Computed values

Compound & Symmetry & Case & Theory & Result \\
\hline
ordered RuGe$_{0.25}$Si$_{0.75}$ & R3 & - & PBEsol & unit cell dimension a 6.656 Å; c lattice constant 8.254 Å \\
GeSi$_2$N$_4$ & Pm & point defect $\mathrm{S_{N}}$ (site 5 of 8), dopant: S, 12.5% & PBEsol & unit cell dimension a 7.766 Å; cell length b 3.043 Å; c lattice constant 8.312 Å; average of the 3 shortest interatomic distances from the doping site 2.172 Å; change in average atomic volume 10.05 % \\
L10 PtPd & P4/mmm & - & PBEsol & unit cell dimension a 2.753 Å; c lattice constant 3.888 Å; crystallographic density D$_x$ 16.99 g/cm^3; average nearest-neighbor distance 2.751 Å; minimum interatomic distance 2.751 Å \\
Al5PAs3Sb & R3m & - & r2SCAN & unit cell dimension a 4.054 Å; c lattice constant 49.77 Å; crystallographic density D$_x$ 3.603 g/cm^3; average nearest-neighbor distance 2.452 Å; minimum interatomic distance 2.377 Å \\